First-principles data

- orthorhombic ClLuO3Se in Pnma: DFT-r2SCAN mean Bader charge (Lu) 2.27 e, mean Bader charge (Se) 2.14 e, mean Bader charge (Cl) -0.77 e, mean Bader charge (O) -1.22 e
- cubic Cr4Se8Si in F-43m: DFT-r2SCAN bulk modulus 56 GPa
- monoclinic O6SbSmSr2 in P2_1/c: DFT-r2SCAN field gradient Vzz (Sr) -4.91 ×10²¹ V/m², field gradient's asymmetry (Sr) 0.23, quadrupole coupling size (Sr) 36.2 MHz, highest NQR line (Sr) 6.01 MHz, field gradient Vzz (Sb) 1.03 ×10²¹ V/m², field gradient's asymmetry (Sb) 0.97
- Cu2NiO4 in C2/m: r2SCAN+U (remark: elastically unstable) elastic constant (C11) 97.7 GPa, elastic constant (C12) 46.0 GPa, elastic constant (C13) 51.1 GPa, elastic constant (C22) 264 GPa, elastic constant (C23) 50.7 GPa, elastic constant (C33) 189 GPa
- orthorhombic RuTa in Pmma: DFT-r2SCAN colour CIELAB (L*) 79, colour CIELAB (a*) 2, colour CIELAB (b*) -1, colour CIELAB (C*) 2
- orthorhombic B6Co2La in Immm: DFT-r2SCAN plasma frequency 2.80 eV, rms Fermi velocity 3.08 ×10⁵ m/s, resistivity times mean free path 20.9 ×10⁻¹⁶ Ω m², lowest plasma frequency 1.62 eV, highest plasma frequency 3.72 eV, resistivity times mean free path along best axis 13.0 ×10⁻¹⁶ Ω m²
- tetragonal FeMn4Zr5 in P4/mmm: DFT-r2SCAN mean Bader charge (Zr) 0.96 e, mean Bader charge (Mn) -0.88 e, mean Bader charge (Fe) -1.29 e
- cubic AlCo28 in I-43m: DFT-r2SCAN mean Bader charge (Co) -0.07 e, mean Bader charge (Al) 1.85 e